First-principles data

Formula	Space group	System	Method	Remark	Result
ScAgGe	P31m	neutral silver self-interstitial (Ag_i), 27-atom cell, from the pure elements	LDA	doubtful: it includes the strain energy of another functional's geometry	formation energy 2.6 eV
MgZnSe2	R3m	(11-20) surface, 16.6 Å film	PBE	-	conduction band minimum below the vacuum level 4.0 eV
TiBe	Imma	-	PET-OMat-S (machine-learned potential)	-	atomic volume 13 Å3/atom
BiSbSeTe2	C2/m	sheet, 2 layers	PBEsol+D3(BJ)	-	calculated energy band gap 0.5 eV